Simulation summary

r²SCAN gives the (100) surface of dimolybdenum boride in I4/m, no. 87 a specific surface energy of 3.31 J/m^2.
r²SCAN predicts that the (201) surface of TaMo8Fe in P4/m, no. 83 has a specific surface energy of 3.17 J/m^2.
r²SCAN gives the (01-12) surface of SrGe8 in P-3m1, no. 164 a specific surface energy of 0.81 J/m^2.
r²SCAN gives the (110) surface of KSrNi2H6 in Fm-3m, no. 225 a specific surface energy of 0.62 J/m^2.
r²SCAN gives the (0001) surface of Sr7LaPt2 in R-3m, no. 166 a specific surface energy of 0.30 J/m^2.
PBEsol predicts that the (110) surface of indium monobismuthide in P4/mmm, no. 123 has a specific surface energy of 0.42 J/m^2.
r²SCAN gives the (10-10) surface of K2Pb3ThF12 in P-6, no. 174 a specific surface energy of 0.42 J/m^2.
r2SCAN+rVV10 gives the (0001) surface of In2SeS2 in P-3m1 a specific surface energy of 0.14 J/m^2.